ωB97X-D3(BJ) predicts that gaseous MnH⁻ (sextet, anion of: manganese monohydride) has a manganese–hydrogen distance of 1.803 angstrom.

PBEsol predicts that molybdenum atoms randomly occupying aluminum lattice sites in RuAl (Pm-3m) (6.1 per 100 lattice sites, or 12% of the Al sites) has a D_calc of 8.48 g cm⁻³ and a volume change relative to the perfect crystal with the same number of lattice sites (uncertainty at least 0.5 percentage points) of 1.3 %.

r2SCAN + transition-state theory with r2SCAN vibrations gives the Cu vacancy on Al-terminated C2/m CuAl(11-1) (top atoms shifted to the lowest form found in the cut's own cell, cell with β = 125°) (remark: this method missed its lab check on pure metals' adatoms; its lowest form is Al vacancy plus Al on Cu's site; a lower path may exist; this form of the face wouldn't be stable in equilibrium) a log10 D_defect (cm²/s) at 300 °C, ⊥ [1-10] of -18.7.

r2SCAN+rVV10 predicts that an isolated slab of 8 cation layers cleaved from bulk α-Al2O3 (corundum, R-3c) along the (01-12) plane (indexed on a 4.8 × 4.8 × 13.0 Å cell, in-plane lattice relaxed, with areas as cut, bare) (remark: not checked against measurements) has an out-of-plane distance between metal-ion layers 1 and 2, numbered from each free surface and averaged over the two of 1.281 angstrom, an out-of-plane distance between metal-ion layers 2 and 3, numbered from each free surface and averaged over the two of 2.116 angstrom, an out-of-plane distance between metal-ion layers 3 and 4, numbered from each free surface and averaged over the two of 1.408 angstrom and an out-of-plane distance between metal-ion layers 4 and 5, numbered from each free surface and averaged over the two of 2.060 angstrom.

PBEsol on r2SCAN geometries predicts that Co substituting for W at the (112) coherent twin boundary in W (Im-3m) (remark: not checked against measurements; this method finds another magnetic state) has an E_seg at the site nearest the fault plane, negative for binding of -0.076 eV and an E_seg at the most stable site near the fault, negative for binding of -0.502 eV.

r2SCAN+rVV10 gives lanthanum- and aluminum-doped Pca2_1 Hf0.5Zr0.5O2 with the two dopants on 6.25% and 6.25% of the cation sites respectively and 3.12% of the O sites vacant for charge compensation (stress-free, one quasi-random Hf14Zr14La2Al2O62 cell) (remark: the polar phase is strongly distorted) an effective coordination of La atoms of 7.2, an average bond length of La of 2.423 angstrom, an effective coordination of Hf atoms of 6.4, an average bond length of Hf of 2.121 angstrom, an effective coordination of Zr atoms of 6.3 and an average bond length of Zr of 2.130 angstrom.

PBEsol ΔSCF on r2SCAN+rVV10 geometries gives a surface Mo atom (bonded to 10 Mo, and to N and Ti of the adsorbate; 0.2 Å above the adsorbate-free surface's top heavy atom) beside intact adsorbed Ti(NMe2)4 on bare Mo(110) (coverage 0.89 per nm²) (remark: its lab check passed, but had no case like this) a Mo 3d5/2 BE (vs. EF, one-point calibration to experiment) of 227.72 eV and a Mo 3d5/2 CLS relative to the substrate component of -0.18 eV.

PBEsol ΔSCF on HSE06 geometries gives the mean line of the regular Ga atoms inside the GaN in a stack of Al2SiO5/GaN(0001) (remark: one small model of the interface) a solid-minus-gas difference in gallium 2p binding energy, taken from the top of the GaN valence band for the solid and from the vacuum level for GaCl3 gas of -10.21 eV.

DD-PBE0 on HSE06 geometries predicts that the point defect Os_i in diamond cubic Si (Fd-3m) (charge -1, spin 1/2, about D2d symmetry, nucleus: Si with 4 Si at 2.35 to 2.38 Å and 1 Os at 2.70 Å, 2.7 Å from the atom with the most spin, mean of 4 alike) (remark: rough, as it's sensitive to the k-mesh; the isotropic part lacks core polarization) has a Si-29 contact hyperfine constant of 9.09 MHz and a silicon-29 dipolar hyperfine coupling constant (A∥ − A_iso)/2 of 0.51 MHz.

transition-state theory on rev-vdW-DF2//r2SCAN+rVV10 gives the reaction RuCp2 → C10H9Ru* + H* (by C-H scission; RuCp2 = bis(cyclopentadienyl)ruthenium) at a full inhibitor layer of aniline (bound by aniline → C6H6N* + ½ H2; 5.4 per nm²), less one molecule per cell, on bare Cu(111) (1.48 nm² cell, gas at 10 Pa) (remark: not checked against measurements; a higher saddle may lie on the way; with estimated vibrations) an activation energy of the reaction from the adsorbed state, from the local Arrhenius slope at 250 °C of 3.52 eV, a decadic logarithm of the rate coefficient in s⁻¹ for reaction out of the adsorbed state at 250 °C of -21.2, a log10 of the reverse rate constant in s⁻¹ at 250 °C of 5.3 and a log10 of the fraction of impinging molecules that react at 250 °C of -33.4.

rev-vdW-DF2 predicts that scission of surface-bound CH3CC into surface-bound CH3C and a carbon adatom on Ru(0001) (remark: this method missed its lab check) has an Ea from the adsorbed reactant of 0.95 eV.

PBEsol predicts that an adsorbed ruthenium cluster of 4 atoms on clean monoclinic HfO2(-111) (lowest form found, unreacted with the surface) (remark: the same calculation in r2SCAN+rVV10 missed its lab check) has a formation energy per atom relative to the bulk metal of 2.90 eV, a binding energy per atom relative to free atoms (positive = bound) of 4.87 eV and a binding energy relative to separate adsorbed clusters of 2 and 2 atoms (positive if bound) of 2.62 eV.

r²SCAN gives the N_Ge-V_Ge associate in diamond-cubic Ge (at the measured lattice, charge -3) (remark: such values missed their lab check; one k-point can split like atoms by about 0.3 eV) an initial-state contribution to the Ge 2p XPS binding-energy shift from the pristine crystal, averaged over 3 atoms 4.8 Å from the defect centre of -0.47 eV and an initial-state Ge 2p core-level binding energy shift relative to the pristine crystal for an atom 5.2 Å from the defect center of -0.74 eV.

r2SCAN-D4//ωB97X-D3(BJ) gives the gas-phase abstraction Ru(Me-amd)2(CO)2 + H → Ru(CH3NC(CH3)NCH2)(Me-amd)(CO)2 + H2 (Me-amd: N,N'-dimethylacetamidinate) (remark: the same calculation in ωB97M-V missed its lab check on transition metals' reaction enthalpies) a molar reaction enthalpy ΔrH at T = 298 K of -95.5 kJ mol⁻¹.

r2SCAN on HSE06 geometries predicts that the point defect Pt_i in α-quartz SiO2 (P3221) (charge +1, spin 1/2, about C2 symmetry, nucleus: O with 2 Si at 1.67 Å and 1 Pt at 2.05 Å, 2.05 Å from the atom with the most spin, mean of 2 alike) (remark: in a test radical the isotropic part was over 25% off the all-electron value) has an isotropic hyperfine parameter a for ¹⁷O of -6.50 MHz and an axial component of the ¹⁷O hyperfine tensor, (A∥ − A_iso)/2 of -3.15 MHz.

r²SCAN gives a Ga atom (bonded to 4 O; 3.60 Å from the defect) at an O vacancy holding two H (charge 0; as two H on metals; the missing O was bonded to 2 In, 1 Ga and 1 Zn; nearest metals In at 2.1 Å, Zn at 2.2 Å, Ga at 2.3 Å, In at 2.6 Å and Zn at 3.0 Å) in a-InGaZnO4 (remark: such values missed their lab check; a learned potential made the glass) a ⁷¹Ga quadrupolar coupling constant C_Q of 7.4 MHz and an electric-field-gradient (EFG) asymmetry η of 0.43.